Calculated properties

When a Ga atom (bonded to 5 O; 3.68 Å from the defect) at an O vacancy (charge +2; the missing O was bonded to 2 In and 1 Zn; nearest metals Zn at 2.1 Å, In at 2.2 Å, In at 2.4 Å, Ga at 3.1 Å and Ga at 3.4 Å) in InGaZnO4 (amorphous) is calculated with HSE06 on r²SCAN geometries (remark: such values missed their lab check; a learned potential made the glass), the ⁷¹Ga quadrupolar coupling constant C_Q is 16.1 MHz.
We ran LAK on r²SCAN geometries on a Ga atom (bonded to 4 O; 3.40 Å from the defect) at interstitial H (charge -1; as H on metal; nearest metals Ga at 1.5 Å, Ga at 2.3 Å, Ga at 3.0 Å, Ga at 3.4 Å and Ga at 3.5 Å) in amorphous Ga2O3 (remark: such values missed their lab check; a learned potential made the glass; usually not the lowest form at this charge; includes a lasting rearrangement of the glass; the sign means little, as η is near 1) and found that its ⁷¹Ga quadrupolar coupling constant C_Q is 8.8 MHz.